Computed values

fcc metallic silver, (001)-oriented surface, 10.4 Å film by LDA => mean density of states in a window of roughly ±0.2 eV centred on EF 0.263 states/eV per atom
ordered In₀.₅Ga₀.₅P in P3m1 by rSCAN => mean atomic volume 22.9 Å³ per atom
zinc blende beryllium monosulfide by PBE => cell parameter a 4.876 Å, density ρ 2.353 g cm⁻³, mean nearest-neighbour (NN) spacing 2.111 Å, mean bond length at the Be site for 4-fold coordination 2.111 Å; vs experiment: a = 4.85 Å (zincblende, 298 K), density = 2.36 g/cm³ (ZnS type)
AgCd₇ in Fm3̄m by PBEsol (remark: doubtful) => enthalpy of mixing ΔH_mix with respect to pure Fm3̄m cadmium and Fm3̄m silver -12.01 meV/atom